Simulation summary

Cs2CeF6 (P-3m1) was studied in DFT-PBE, where its V/N equals 22.4 Å³/atom. LaIrGe (P2_13) was studied in DFT-PBE, where its V/N equals 23.3 Å³/atom. Within DFT-PBE, LaMgB8 (Pmmm) is found to have a V/N of 10.3 Å³/atom. Within DFT (r2SCAN), Pt5TlAs (P4/mmm) is found to have a V/N of 16.8 Å³/atom.